low-density amorphous InGaZnO4 (4.75 g/cm³), Ga atom (bonded to 4 O; 2.96 Å from the defect) at interstitial H (charge -1; as H on metal; nearest metals Zn at 1.6 Å, In at 2.1 Å, Zn at 2.1 Å, Ga at 3.0 Å and In at 3.2 Å)
functional: DFT-r2SCAN
remark: such values missed their lab check; a learned potential made the glass; usually not the lowest form at this charge
quadrupole interaction constant C_Q of the ⁷¹Ga nucleus: -15.8 MHz
quadrupolar asymmetry: 0.82